DFT results

Within r²SCAN+rVV10, a Cl atom (bonded to Sn; Cl-Sn 2.34 Å) of intact adsorbed SnCl4 on α-cristobalite SiO2(101) with OSiMe3 and OH coverages of 2.4 and 2.4 nm⁻² (areal coverage of 0.61 per square nanometer) (remark: one of several forms of this termination) is found to have a height above the adsorbate-free surface's top heavy atom of 1.1 Å.
Within r²SCAN+rVV10, an O atom (in HO4Ru; bonded to Ru, and to Si of the surface; O-Ru 1.99 Å, O-surface Si 1.63 Å) of reacted RuO4 (split into HO3Ru (with H from the slab, on Si) and O (on Si)) on H-capped Si(110) with H bonded 1:1 to the top-layer Si atoms (areal coverage of 0.80 per square nanometer) (remark: other products may be lower) is found to have a height above the adsorbate-free surface's top heavy atom of 1.6 Å.
Within r²SCAN+rVV10, an O atom (in C8H21HfO4; bonded to C and Hf; O-C 1.40 Å, O-Hf 1.91 Å) of reacted Hf(OEt)4 (turned into C8H21HfO4 (with H from the slab, on Ru)) on 1 ML H(fcc)/Ru(0001) (areal coverage of 0.63 per square nanometer) (remark: other products may be lower) is found to have a height above the adsorbate-free surface's top heavy atom of 3.1 Å.
A Xe atom (no bond to the surface) of reacted XeF2 (split into Xe (with no bond to the surface), F (on Ga) and F (on As)) on In0.5Ga0.5As(110) (clean surface) (areal coverage of 0.69 per square nanometer) was studied in r²SCAN+rVV10 (remark: the alloy is an ordered stand-in; other products may be lower), where its height above the adsorbate-free surface's top heavy atom equals 2.2 Å.
A C atom (bonded to 3 F and C; C-F 1.34 Å, C-C 1.53 Å) of intact adsorbed hexafluoroacetylacetone (enol) on bare Pt(111) surface (areal coverage of 0.94 per square nanometer) was studied in r²SCAN+rVV10, where its height above the adsorbate-free surface's top heavy atom equals 3.2 Å.